(001)-oriented MgTi4N5 surface [I4/m] | r2SCAN | r2SCAN molecular adsorption energy of H2: -0.07 eV